Computed values

crystal & space group & system & theory & remark & result \\
\hline
gaseous RhMeCl & - & name: chloro(methyl)rhodium & G0W0@ωB97X-D3(BJ)//ωB97X-D3(BJ) & not checked against measurements & EB of occupied level 1 (numbered from the HOMO, degenerate levels grouped) 9.0 eV; EB of occupied level 2 (numbered from the HOMO, degenerate levels grouped) 9.2 eV; EB of occupied level 3 (numbered from the HOMO, degenerate levels grouped) 9.3 eV; EB of occupied level 4 (numbered from the HOMO, degenerate levels grouped) 9.4 eV; EB of occupied level 5 (numbered from the HOMO, degenerate levels grouped) 9.9 eV; EB of occupied level 6 (numbered from the HOMO, degenerate levels grouped) 9.9 eV \\
e⁻ + TiCl3(hmds) → TiCl3⁻ + hmds (gas-phase DEA) & - & hmds: bis(trimethylsilyl)amido & B2GP-PLYP-D3(BJ)//ωB97X-D3(BJ) & not checked against measurements & thermochemical reaction threshold ΔE(0 K) 2.17 eV \\
amorphous Ga-Zn oxide (Ga:Zn = 2:1) & - & O atom (of a hydroxyl; neighbours Ga at 1.94 Å (which has 3 O), Zn at 2.10 Å (4 O), Zn at 2.12 Å (4 O); H at 0.971 Å; 0.97 Å from the defect) at interstitial H (charge -1; as a hydroxyl; nearest metals Ga at 2.4 Å, Zn at 2.5 Å, Ga at 2.7 Å, Zn at 2.8 Å and Ga at 2.9 Å) & HSE06 on r²SCAN geometries & such values missed their lab check; a learned potential made the glass; metals trap two of the electrons; includes a lasting rearrangement of the glass & nuclear quadrupole coupling constant C_Q of ¹⁷O -6.62 MHz; electric field gradient asymmetry parameter 0.74 \\
Ni(iPr-dad)2 adsorbed on Ni/Si-terminated NiSi(010) (axes b < a < c) & - & iPr-dad: 1,4-diisopropyl-1,4-diazabutadiene & rev-vdW-DF2 & this method missed its lab check on binding energies & harmonic ΔG_ads at 200 °C, 10 Pa -1.66 eV; harmonic ΔG_ads at 300 °C, 10 Pa -1.31 eV; harmonic ΔG_ads at 400 °C, 10 Pa -0.97 eV \\
the reaction Si2Cl6* → SiCl2SiCl3* + Cl* on Si-terminated CoSi2(111) precovered with 2.7 (EtCp) per nm² & - & 1.49 nm² cell & r²SCAN+rVV10//rev-vdW-DF2 & the same calculation in rev-vdW-DF2 missed its lab check on clean surfaces' barriers; the barrier may be too high, as the path starts above the reactants' lowest state; the layer rearranges into a higher form than its reference, and a lower one may exist; the barrier may be too low, as DFT didn't follow the whole path & forward activation barrier from the adsorbed reactant 2.10 eV; transition-state level on the energy profile, with the gas-phase reactant as zero 1.65 eV \\
gaseous Sn(Me-amd)2 & - & name: bis(N,N'-dimethylacetamidinato)tin & binary-encounter-Bethe (BEB) theory on G0W0 levels//ωB97X-D3(BJ) & this method missed its lab check & total electron ionization (EI) cross-section maximum 37.5 Å² \\
unmodified gold (111) & - & ordered monolayer of the alkyne C14H26 (R-C≡CH → RCC* + ½ H2, R = dodecyl), 5.49 molecules per nm², 2 per cell & rev-vdW-DF2 & this kind of calculation missed its lab check; such tilts were far too large; without the herringbone reconstruction & average angle between the molecular tails and the surface normal 17.5 degrees \\
a-InGaZnO4 model prepared by cooling at 3 K/ps & - & Ga atom (bonded to 5 O; to 4 O without the defect; 3.79 Å from the defect) at an O vacancy holding two H (charge +2; as one H on metal and a hydroxyl; the missing O was bonded to 2 In and 2 Zn; nearest metals In at 2.1 Å, In at 2.1 Å, Zn at 2.2 Å, Zn at 2.5 Å and Ga at 3.4 Å) & HSE06 on r²SCAN geometries & such values missed their lab check; a learned potential made the glass & nuclear quadrupole coupling constant C_Q of ⁷¹Ga 26.8 MHz \\
amorphous In-Ga-Zn oxide (In:Ga:Zn = 5:1:6) & - & In atom (with a share of the trapped electrons; neighbours O at 2.10, 2.14 and 2.30 Å; nearest metal Zn at 2.93 Å; 1.77 Å from the defect) at an O vacancy (charge 0; the missing O was bonded to 1 In and 3 Zn; nearest metals In at 1.8 Å, Zn at 1.9 Å, Zn at 2.1 Å, Zn at 2.7 Å and Zn at 3.7 Å) & LAK ΔSCF on r²SCAN geometries & not checked against measurements; a learned potential made the glass & ΔBE(In 3d) relative to the In mean in the defect-free film -0.07 eV \\
W replacing Si at the coincidence-lattice interface between Si-terminated CoSi2(111) and N-terminated TaN(0001) in the WC structure & - & one solute atom per 0.86 nm², matched at 7:12 surface cells, rotated by 10.9°, TaN strained by -2.2% and -2.2% & RPBE & the same calculation in r2SCAN missed its lab check; an idealized interface, with no sites tried inside the TaN; a lower structure may exist; the clean interface may be only metastable; the conductor would break within itself first; the fracture surfaces are metastable & Rice-Wang embrittlement energy per solute atom, signed negative for embrittlers and positive for cohesion enhancers, solute ending up on the CoSi2 fracture surface 0.68 eV \\
clean TiN(100) slab & - & adsorbed product of the step SiH3(NSi2H6) → SiH3* + NSi2H6*, coverage 0.86 per nm² & r²SCAN on r²SCAN+rVV10 geometries & the program warned about the relaxation's electronic state; the product may have lower forms & work function with the adsorbate present 3.19 eV \\
Si–O bond breaking by HF2⁻ in aqueous solution for Si(CH2OH)(OH)2–OSiH3, a cluster model of a low-k dielectric film or silane monolayer & - & 3 further explicit waters, etchant at 1 mol/L, associative path & ωB97M-V/C-PCM//B3LYP-D4 & this method missed its lab check & largest free energy barrier at 25 °C measured from the reactants or any preceding minimum 40.0 kJ/mol; log10 of the Eyring rate constant per bond (s⁻¹) at 25 °C and 1 M etchant 5.8 \\
Ge(111) surface with each topmost Ge atom bonded to one H atom & - & etch step (*Ge)GeCl3 + H2O(g) → *GeH + GeCl3(OH)(g) (H2O breaking the last Ge-Ge back bond), 1.25 nm² cell & r²SCAN+rVV10 & - & change in the slab's outward dipole per simulation cell on going from the unreacted surface to the saddle point 0.64 e Å; Hirshfeld (stockholder) charge of the reacting oxygen atom in the activated complex -0.16 e; Hirshfeld (stockholder) charge of the reacting hydrogen atom in the activated complex 0.06 e; outward dipole difference per cell, μ_final − μ_initial, between the surfaces after and before the step, with any gaseous product desorbed 0.45 e Å \\
InSb (space group F-43m) doped with 4.5×10²⁰ cm⁻³ Te occupying 3.12% of the Sb sublattice & - & periodic array of neutral dopants, at the undoped r2SCAN+rVV10 lattice, no spin-orbit coupling & HSE06 on r²SCAN geometries & not checked against measurements & band velocity at EF normalised to the undoped value after correction for band folding by the dopant array 0.98; Fermi-surface spectral weight of the unfolded band 97 %; site-projected band weight on Te (Fermi surface) 2.6 %; contribution of the replaced host atom to the band at the Fermi surface before doping 1.5 % \\
amorphous In-Ga oxide (In:Ga = 2:1) & - & O atom (bonded to 3 In and 1 Ga; 2.78 Å from the defect) at an O vacancy (charge +2; the missing O was bonded to 2 In and 1 Ga; nearest metals Ga at 2.0 Å, In at 2.3 Å, In at 2.6 Å, Ga at 2.9 Å and Ga at 3.7 Å) & r2SCAN & not checked against measurements; a learned potential made the glass; without the cell's charged background, about 0.2 eV higher per unit of positive charge; with the core hole its sign may differ & O 1s binding energy shift in the initial-state approximation, relative to the O mean in the pristine film 0.83 eV; O 1s BE shift (initial state only, same atom, defective minus pristine) 0.36 eV \\
beta-Si3N4 & P63/m & Ir on Si's site, charge -2, spin 1/2, about C1 symmetry, nucleus: Si with 4 N at 1.66 to 1.78 Å, 2.78 Å from the atom with the most spin & PBEsol on HSE06 geometries & the ground state is unsure; the isotropic part lacks core polarization & isotropic hyperfine constant a(²⁹Si) 3.40 MHz; ²⁹Si dipolar hyperfine coupling T (A∥ = a_iso + 2T) -2.01 MHz \\
baddeleyite (zirconia) & - & Hf(Zr)–O(i) center, charge -1, spin 1/2, about C1 symmetry, nucleus: O with 1 Hf at 2.05 Å and 2 Zr at 2.07 to 2.12 Å, 4.48 Å from the atom with the most spin & r²SCAN on HSE06 geometries & this charge is never the stable one; in a test radical the isotropic part was over 25% off the all-electron value & ¹⁷O isotropic hyperfine coupling constant -6.84 MHz; ¹⁷O dipolar hyperfine coupling T (A∥ = a_iso + 2T) -3.80 MHz \\
gas-phase dissociative electron attachment e⁻ + In(NH2)(NHtBu)2 → In(NH2)(NHtBu) + NHtBu⁻ & - & - & PBE0-D3(BJ)//ωB97X-D3(BJ) & not checked against measurements & thermochemical reaction threshold ΔE(0 K) 2.03 eV \\
(Sr, Ti) co-doped layered hexagonal AlN with 25% Sr and 25% Ti on the cation sites, layers held flat & - & stress-free, one quasi-random Al24Sr12Ti12N48 cell & r2SCAN & not checked against measurements & unit-cell parameter a 3.575 Å; lattice constant c 4.584 Å \\
MgO2Zn & No. 26 & point defect Ta(Zn), an ordered alloy & r²SCAN with HSE06 band edges & a lower state may be missing; an unsure finite-size correction; such peaks were too low in GaN & emission maximum assuming radiative hole capture by a center of charge +1 2.34 eV \\
Al7N8Sc & No. 8 & point defect Gd(Al), an ordered alloy, on the 2a site with 4 N neighbours at a mean 1.91 Å & DD-RSH-CAM & this charge state isn't settled & dNN(Gd–N) at q = +1 2.19 Å; distance of the Gd atom from the lattice site, charge +1 0.14 Å; dNN(Gd–N) at q = 0 2.21 Å; distance of the Gd atom from the lattice site, charge 0 0.05 Å; dNN(Gd–N) at q = -1 2.22 Å; distance of the Gd atom from the lattice site, charge -1 0.16 Å \\
amorphous gallium zinc oxide with an atomic Ga:Zn ratio of 1:2 & - & O atom (neighbours Ga at 1.86 Å (which has 5 O), Zn at 1.96 Å (4 O), Zn at 2.00 Å (3 O); 3.05 Å from the defect) at interstitial H (charge -1; as H on metal; nearest metals Zn at 1.7 Å, Zn at 1.8 Å, Zn at 2.7 Å, Zn at 3.0 Å and Zn at 3.3 Å) & LAK ΔSCF on r²SCAN geometries & not checked against measurements; a learned potential made the glass; usually not the lowest form at this charge; includes a lasting rearrangement of the glass; without the cell's charged background, about 0.2 eV higher per unit of positive charge & ΔBE(O 1s) relative to the O mean in the defect-free film -0.58 eV \\
transition state of the gas-phase ligand exchange Hf(N(CH3)2)3Cp + AlCl3 → Hf(N(CH3)2)3Cl + AlCpCl2 & - & singlet path & ωB97X-D3(BJ) & - & breaking Hf–C bond length 2.51 Å; Mayer bond order for the Hf-C bond being cleaved 1.52; breaking Al–Cl bond length 2.91 Å; Mayer bond order for the Al-Cl bond being cleaved 0.17; Hf-Cl distance (forming bond) 2.50 Å; Mayer bond order of the incipient Hf···Cl bond 0.82 \\
clean MgO(100) slab & - & surface O atom (bonded to 4 Mg, and to Al of the adsorbate; 0.3 Å above the adsorbate-free surface's top heavy atom) beside the adsorbed product of the step AlMe3 → AlMe2* + Me*, coverage 0.71 per nm² & r²SCAN+rVV10 & the product may have lower forms & min. O-Mg bond distance 2.20 Å; maximum O–Mg bond length 2.30 Å; oxygen–aluminum bond distance to the adsorbate 1.92 Å \\
TS of the protolysis InCl3(g) + PH3(g) → In(PH2)Cl2(g) + HCl(g) & - & singlet path & ωB97X-D3(BJ) & - & imaginary-mode wavenumber (magnitude) 926 cm⁻¹; q_Hirshfeld (first reactant fragment) -0.16 e \\
CH3 adsorbed on Al-terminated RuAl(100) precovered with 1.9 PF3 per nm² & - & 1.07 nm² cell & rev-vdW-DF2 & - & sum of net atomic Bader charges over the adsorbate -0.75 e; ΔWF on adsorption 0.19 eV; highest-frequency harmonic mode of the adsorbate 2974 cm⁻¹ \\
first intermediate in the cleavage of the Zr–O bond of the ZrO2 cluster model Zr(OH)3-OZr(OH)3 by HF2⁻ in water & - & 6 further explicit waters, etchant at 1 mol/L, a path on which the metal first binds the new group; at this point: with the bond whole and a new group other than water on the metal & ωB97M-V/SMD//B3LYP-D4 & - & Zr-O Wiberg bond order (bond to the leaving group) 0.48; partial charge on the central Zr from IAO population analysis 1.76 e; IAO partial charge of the leaving oxygen atom -0.82 e; WBI of the newly formed Zr–F bond 0.54 \\
HCOOH on Rh(211) with 1.7 preadsorbed MeCp ligands per nm² & - & 1.78 nm² cell & optB88-vdW//rev-vdW-DF2 & the same calculation in rev-vdW-DF2 missed its lab check on clean surfaces; the layer has a lower arrangement that the search missed; the clean surface's cell may differ in width & E_ads − E_ads(clean surface), positive if weaker -0.05 eV \\
amorphous indium gallium oxide with an atomic In:Ga ratio of 1:1 & - & O atom (bonded to 2 In and 2 Ga at 1.86 to 2.48 Å), defect-free, quenched sample 5 & HSE06 on r²SCAN geometries & such values missed their lab check; a learned potential made the glass & nuclear quadrupole coupling constant C_Q of ¹⁷O -3.33 MHz \\
amorphous In-Ga-Zn oxide (In:Ga:Zn = 2:3:1) & - & In atom (bonded to 5 O at 2.09 to 2.24 Å), defect-free, quenched sample 8 & r2SCAN & such values missed their lab check, which had only other elements; a learned potential made the glass & ¹¹⁵In quadrupolar coupling constant C_Q 167 MHz; electric field gradient asymmetry parameter 0.32 \\
amorphous In-Ga-Zn oxide (In:Ga:Zn = 1:1:2) & - & Ga atom (bonded to 4 O at 1.80 to 1.89 Å) (the 3rd highest in coupling of 3 such), defect-free, quenched sample 8 & r2SCAN & such values missed their lab check; a learned potential made the glass & nuclear quadrupole coupling constant C_Q of ⁷¹Ga -19.1 MHz; electric field gradient asymmetry parameter 0.29 \\
divanadium nitride & No. 162 & vacancy-mediated Hf diffusion, on V's site, paired with a vacancy of V & PBEsol on r²SCAN geometries & the same calculation in r2SCAN missed its lab check & diffusion activation energy at constant vacancy concentration 2.45 eV \\